Calculations on gaseous InH2(NiPr2)⁻ (doublet, anion of: (diisopropylamido)dihydridoindium) with ωB97X-D3(BJ) yield a Hirshfeld charge of the indium atom of -0.01 e, a Hirshfeld net atomic charge of each hydrogen atom bonded only to the central indium atom of -0.22 e, a Hirshfeld charge on the diisopropylamido ligand of -0.56 e, a Hirshfeld spin population on the In atom of 0.71, a Hirshfeld spin population of each monatomic H ligand on the central In of 0.07 and a Hirshfeld spin population on the diisopropylamido ligand of 0.16.